First-principles data

formula & case & theory & remark & result \\
\hline
non-crystalline Hf-Si-Y-O-N (cation ratio Hf:Si:Y = 62:26:12, N/(N+O) = 0.4) & - & r2SCAN+rVV10 & a learned potential made the glass & ρ 7.714 g/cm3; Young's modulus E 145.862 GPa; average cation coordination 5.493; average bond length d_avg 2.082 Å; formation energy E_f -2.707 eV atom⁻¹ \\
non-crystalline Ge–As–Te (6 at.% Ge, 14 at.% As and 80 at.% Te) & - & r2SCAN+D3 & a learned potential made the glass & energy of formation 0.102 eV atom⁻¹ \\
amorphous Ga36In32Zn32 oxide & - & r2SCAN+rVV10 & a learned potential made the glass & average Born dynamical charge of gallium 2.89 e; average Born dynamical charge of indium 3.16 e; average Born dynamical charge of oxygen -2.04 e; average Born dynamical charge of zinc 2.11 e \\
amorphous Hf90Al5La5 oxide & - & r2SCAN+rVV10 & a learned potential made the glass & ρ 9.04 g/cm3 \\
a-Fe–Si–B (76 at.% Fe, 13 at.% Si and 11 at.% B) & - & r²SCAN & a learned potential made the glass & ρ 7.008 g/cm3; average CN 12.231; average bond length d_avg 2.513 Å; formation energy E_f -0.033 eV atom⁻¹ \\
amorphous B54Si46 oxide & - & r²SCAN & a learned potential made the glass & ε(0) 3.421 \\
non-crystalline Hf0.54Zr0.33Al0.13Ox & - & r2SCAN+rVV10 & a learned potential made the glass & phonon heat capacity Cv(500 K) in the harmonic approximation 0.404 kJ/(kg K); phonon heat capacity Cv(600 K) in the harmonic approximation 0.418 kJ/(kg K) \\
non-crystalline SiPOx (Si:P = 78:22) & - & r2SCAN with HSE06's shift & a learned potential made the glass & calculated optical band gap (Tauc) 7.889 eV; index of refraction (n) for 633 nm light 1.479 \\
non-crystalline Si0.729B0.212C0.059:H (15 at.% H, density 2.402 g/cm³) & - & r2SCAN+rVV10 & a learned potential made the glass & minimum thermal conductivity κ_min at 300 K from the Cahill model 1.3 W m⁻¹ K⁻¹; high-temperature minimum thermal conductivity (Cahill model) 1.7 W m⁻¹ K⁻¹; longitudinal sound velocity 8.12 km/s; shear wave velocity 4.58 km/s \\
non-crystalline Ti0.39Ga0.31Nb0.2Al0.1Ox & - & r²SCAN & a learned potential made the glass & ε(0) 19.746 \\
an amorphous solid of 65.0% TeO2, 15.0% Li2O, 20.0% ZnO by moles & - & r2SCAN+rVV10 & a learned potential made the glass & phonon heat capacity Cv(500 K) in the harmonic approximation 0.506 kJ/(kg K); phonon heat capacity Cv(600 K) in the harmonic approximation 0.521 kJ/(kg K) \\
amorphous Ga47In29Sn24 oxide & - & r2SCAN+rVV10 & a learned potential made the glass & electronic dielectric constant 4.06; static permittivity εs 15.4 \\
non-crystalline Si0.5La0.39Zr0.11Ox & - & r2SCAN+rVV10 & a learned potential made the glass & minimum thermal conductivity κ_min at 300 K from the Cahill model 0.85 W m⁻¹ K⁻¹; high-temperature minimum thermal conductivity (Cahill model) 0.93 W m⁻¹ K⁻¹; longitudinal sound velocity 4.78 km/s; shear wave velocity 2.54 km/s \\
non-crystalline Ge–As–Te–Se (34 at.% Ge, 26 at.% As, 9 at.% Te and 31 at.% Se) & - & r2SCAN+rVV10 & a learned potential made the glass & ρ 4.841 g/cm3; Young's modulus E 28.286 GPa; average CN 2.930; average bond length d_avg 2.486 Å; formation energy E_f -0.029 eV atom⁻¹ \\
amorphous Zr67Al33 oxide & - & r2SCAN+rVV10 & a learned potential made the glass; this method failed its lab check; its conductivities tend to be low & Allen–Feldman κ at 100 K 0.476 W m⁻¹ K⁻¹; Allen–Feldman κ at 150 K 0.696 W m⁻¹ K⁻¹; Allen–Feldman κ at 200 K 0.860 W m⁻¹ K⁻¹; Allen–Feldman κ at 250 K 0.978 W m⁻¹ K⁻¹; Allen–Feldman κ at 400 K 1.17 W m⁻¹ K⁻¹; Allen–Feldman κ at 500 K 1.23 W m⁻¹ K⁻¹ \\
amorphous ZrSiO4 & V on Zr's site, mean over sites & HSE & this method failed its lab check; a learned potential made the glass & effective Hubbard correlation energy U of the defect in the 0 charge state 1.27 eV; effective Hubbard correlation energy U of the defect in the -1 charge state 1.83 eV \\